{"formula": "SrGaAlSe4", "sg": "P4/nbm", "xc": "r2SCAN+rVV10", "vibrational free energy (50 K) [meV/atom]": 30, "vibrational free energy (100 K) [meV/atom]": 26, "vibrational free energy (200 K) [meV/atom]": 4, "vibrational free energy (298 K) [meV/atom]": -28, "vibrational free energy (600 K) [meV/atom]": -169, "vibrational free energy (1000 K) [meV/atom]": -415}
{"formula": "half-Heusler TiNiSn", "sg": "No. 216", "xc": "r²SCAN", "vibrational free energy (50 K) [meV/atom]": 36, "vibrational free energy (100 K) [meV/atom]": 34, "vibrational free energy (200 K) [meV/atom]": 19, "vibrational free energy (298 K) [meV/atom]": -6, "vibrational free energy (600 K) [meV/atom]": -125, "vibrational free energy (1000 K) [meV/atom]": -342}
{"formula": "La₂Fe₂S₅", "sg": "No. 36", "xc": "r²SCAN", "vibrational free energy (50 K) [meV/atom]": 33, "vibrational free energy (100 K) [meV/atom]": 30, "vibrational free energy (200 K) [meV/atom]": 12, "vibrational free energy (298 K) [meV/atom]": -17, "vibrational free energy (600 K) [meV/atom]": -147, "vibrational free energy (1000 K) [meV/atom]": -379}
{"formula": "SnO(SeO₃)", "sg": "No. 46", "xc": "r²SCAN", "vibrational free energy (50 K) [meV/atom]": 68, "vibrational free energy (100 K) [meV/atom]": 66, "vibrational free energy (200 K) [meV/atom]": 55, "vibrational free energy (298 K) [meV/atom]": 37, "vibrational free energy (600 K) [meV/atom]": -55, "vibrational free energy (1000 K) [meV/atom]": -231}
{"formula": "CoCrSbO₆", "sg": "No. 102", "xc": "r2SCAN+U", "vibrational free energy (50 K) [meV/atom]": 79, "vibrational free energy (100 K) [meV/atom]": 79, "vibrational free energy (200 K) [meV/atom]": 73, "vibrational free energy (298 K) [meV/atom]": 62, "vibrational free energy (600 K) [meV/atom]": -7, "vibrational free energy (1000 K) [meV/atom]": -152}
{"formula": "SrCo₃(CO₃)₄", "sg": "No. 146", "xc": "r2SCAN+U", "vibrational free energy (50 K) [meV/atom]": 102, "vibrational free energy (100 K) [meV/atom]": 100, "vibrational free energy (200 K) [meV/atom]": 92, "vibrational free energy (298 K) [meV/atom]": 77, "vibrational free energy (600 K) [meV/atom]": 1, "vibrational free energy (1000 K) [meV/atom]": -149}
{"formula": "Sr₃Y(BO₃)₃", "sg": "No. 148", "xc": "r²SCAN", "vibrational free energy (50 K) [meV/atom]": 86, "vibrational free energy (100 K) [meV/atom]": 84, "vibrational free energy (200 K) [meV/atom]": 73, "vibrational free energy (298 K) [meV/atom]": 56, "vibrational free energy (600 K) [meV/atom]": -30, "vibrational free energy (1000 K) [meV/atom]": -195}
{"formula": "Cs₃BiO₃", "sg": "No. 198", "xc": "r2SCAN+rVV10", "vibrational free energy (50 K) [meV/atom]": 31, "vibrational free energy (100 K) [meV/atom]": 24, "vibrational free energy (200 K) [meV/atom]": -3, "vibrational free energy (298 K) [meV/atom]": -40, "vibrational free energy (600 K) [meV/atom]": -195, "vibrational free energy (1000 K) [meV/atom]": -459}
{"formula": "Ag₂GaSbS₄", "sg": "No. 31", "xc": "r²SCAN", "vibrational free energy (50 K) [meV/atom]": 30, "vibrational free energy (100 K) [meV/atom]": 24, "vibrational free energy (200 K) [meV/atom]": 1, "vibrational free energy (298 K) [meV/atom]": -33, "vibrational free energy (600 K) [meV/atom]": -179, "vibrational free energy (1000 K) [meV/atom]": -431}
{"formula": "MgMn2SnO6", "sg": "R3", "xc": "r2SCAN+U", "vibrational free energy (50 K) [meV/atom]": 68, "vibrational free energy (100 K) [meV/atom]": 67, "vibrational free energy (200 K) [meV/atom]": 61, "vibrational free energy (298 K) [meV/atom]": 47, "vibrational free energy (600 K) [meV/atom]": -32, "vibrational free energy (1000 K) [meV/atom]": -191}
{"formula": "K₂SiP₂", "sg": "No. 72", "xc": "r2SCAN+rVV10", "vibrational free energy (50 K) [meV/atom]": 39, "vibrational free energy (100 K) [meV/atom]": 35, "vibrational free energy (200 K) [meV/atom]": 17, "vibrational free energy (298 K) [meV/atom]": -10, "vibrational free energy (600 K) [meV/atom]": -136, "vibrational free energy (1000 K) [meV/atom]": -361}
{"formula": "K₃ZnH₅", "sg": "No. 140", "xc": "r²SCAN", "vibrational free energy (50 K) [meV/atom]": 94, "vibrational free energy (100 K) [meV/atom]": 91, "vibrational free energy (200 K) [meV/atom]": 77, "vibrational free energy (298 K) [meV/atom]": 57, "vibrational free energy (600 K) [meV/atom]": -37, "vibrational free energy (1000 K) [meV/atom]": -211}
{"formula": "Ca₄FeO₅", "sg": "No. 12", "xc": "r2SCAN+U", "vibrational free energy (50 K) [meV/atom]": 54, "vibrational free energy (100 K) [meV/atom]": 53, "vibrational free energy (200 K) [meV/atom]": 44, "vibrational free energy (298 K) [meV/atom]": 27, "vibrational free energy (600 K) [meV/atom]": -65, "vibrational free energy (1000 K) [meV/atom]": -245}
{"formula": "Bi₂GeSe₄", "sg": "No. 160", "xc": "r2SCAN+rVV10", "vibrational free energy (50 K) [meV/atom]": 19, "vibrational free energy (100 K) [meV/atom]": 11, "vibrational free energy (200 K) [meV/atom]": -17, "vibrational free energy (298 K) [meV/atom]": -58, "vibrational free energy (600 K) [meV/atom]": -226, "vibrational free energy (1000 K) [meV/atom]": -510}
{"formula": "CsHoCdTe₃", "sg": "No. 63", "xc": "r2SCAN+rVV10", "vibrational free energy (50 K) [meV/atom]": 15, "vibrational free energy (100 K) [meV/atom]": 5, "vibrational free energy (200 K) [meV/atom]": -28, "vibrational free energy (298 K) [meV/atom]": -74, "vibrational free energy (600 K) [meV/atom]": -258, "vibrational free energy (1000 K) [meV/atom]": -562}
{"formula": "MgZn4S5", "sg": "P3m1", "xc": "r²SCAN", "vibrational free energy (50 K) [meV/atom]": 40, "vibrational free energy (100 K) [meV/atom]": 37, "vibrational free energy (200 K) [meV/atom]": 22, "vibrational free energy (298 K) [meV/atom]": -3, "vibrational free energy (600 K) [meV/atom]": -121, "vibrational free energy (1000 K) [meV/atom]": -336}
{"formula": "β-K₂Hg₃Ge₂S₈", "xc": "r2SCAN+rVV10", "vibrational free energy (50 K) [meV/atom]": 32, "vibrational free energy (100 K) [meV/atom]": 27, "vibrational free energy (200 K) [meV/atom]": 4, "vibrational free energy (298 K) [meV/atom]": -29, "vibrational free energy (600 K) [meV/atom]": -172, "vibrational free energy (1000 K) [meV/atom]": -421}
{"formula": "InCrO₄", "sg": "No. 63", "xc": "r2SCAN+U", "vibrational free energy (50 K) [meV/atom]": 71, "vibrational free energy (100 K) [meV/atom]": 69, "vibrational free energy (200 K) [meV/atom]": 60, "vibrational free energy (298 K) [meV/atom]": 43, "vibrational free energy (600 K) [meV/atom]": -44, "vibrational free energy (1000 K) [meV/atom]": -213}
{"formula": "LaFeTeO₆", "sg": "No. 163", "xc": "r2SCAN+U", "vibrational free energy (50 K) [meV/atom]": 67, "vibrational free energy (100 K) [meV/atom]": 66, "vibrational free energy (200 K) [meV/atom]": 56, "vibrational free energy (298 K) [meV/atom]": 40, "vibrational free energy (600 K) [meV/atom]": -47, "vibrational free energy (1000 K) [meV/atom]": -218}
{"formula": "NiGa2Te4", "sg": "P1", "xc": "r2SCAN+rVV10", "vibrational free energy (50 K) [meV/atom]": 23, "vibrational free energy (100 K) [meV/atom]": 16, "vibrational free energy (200 K) [meV/atom]": -10, "vibrational free energy (298 K) [meV/atom]": -47, "vibrational free energy (600 K) [meV/atom]": -206, "vibrational free energy (1000 K) [meV/atom]": -476}
{"formula": "Bi₂Hg₃S₂Cl₈", "sg": "No. 12", "xc": "r2SCAN+rVV10", "vibrational free energy (50 K) [meV/atom]": 25, "vibrational free energy (100 K) [meV/atom]": 18, "vibrational free energy (200 K) [meV/atom]": -9, "vibrational free energy (298 K) [meV/atom]": -46, "vibrational free energy (600 K) [meV/atom]": -205, "vibrational free energy (1000 K) [meV/atom]": -475}
{"formula": "AgZn2AlS4", "sg": "I-42m", "xc": "r²SCAN", "vibrational free energy (50 K) [meV/atom]": 41, "vibrational free energy (100 K) [meV/atom]": 37, "vibrational free energy (200 K) [meV/atom]": 20, "vibrational free energy (298 K) [meV/atom]": -6, "vibrational free energy (600 K) [meV/atom]": -128, "vibrational free energy (1000 K) [meV/atom]": -349}
{"formula": "In2TeS2", "sg": "I41md", "xc": "r2SCAN+rVV10", "vibrational free energy (50 K) [meV/atom]": 29, "vibrational free energy (100 K) [meV/atom]": 23, "vibrational free energy (200 K) [meV/atom]": -2, "vibrational free energy (298 K) [meV/atom]": -37, "vibrational free energy (600 K) [meV/atom]": -187, "vibrational free energy (1000 K) [meV/atom]": -445}
{"formula": "B2 YbRh", "xc": "r²SCAN", "vibrational free energy (50 K) [meV/atom]": 19, "vibrational free energy (100 K) [meV/atom]": 13, "vibrational free energy (200 K) [meV/atom]": -14, "vibrational free energy (298 K) [meV/atom]": -53, "vibrational free energy (600 K) [meV/atom]": -216, "vibrational free energy (1000 K) [meV/atom]": -493}